1. substitutional F at the O site in a-InGaZnO with In:Ga:Zn = 1:3:2: r²SCAN (remark: a learned potential made the glass; not checked against measurements; the sites that gave a value needn't be typical) standard deviation over sites of the reaction energy for filling the O vacancy from ½F2 (charge 0 when empty, +1 when filled, Fermi level at the CBM) 0.35 eV
2. fluorine incorporated in place of oxygen in an amorphous In-Zn-O network (In-to-Zn ratio of 1 to 5): HSE (remark: a learned potential made the glass; not checked against measurements; the sites that gave a value needn't be typical) standard deviation over sites of the reaction energy for filling the O vacancy from ½F2 (charge 0 when empty, +1 when filled, Fermi level at the CBM) 0.34 eV
3. substitutional Cl at the O site in a-InGaZnO with In:Ga:Zn = 2:3:1: r²SCAN (remark: a learned potential made the glass; not checked against measurements; the sites that gave a value needn't be typical) standard deviation over sites of the reaction energy for filling the O vacancy from ½Cl2 (charge +2 when empty, +1 when filled, Fermi level at the CBM) 0.47 eV
4. substitutional Cl at the O site in a-InGaZnO with In:Ga:Zn = 3:2:1: HSE06 (relaxed in HSE06) (remark: a learned potential made the glass; not checked against measurements) standard deviation over sites of the reaction energy for filling the O vacancy from ½Cl2 (charge +2 when empty, +1 when filled, Fermi level at the CBM) 0.53 eV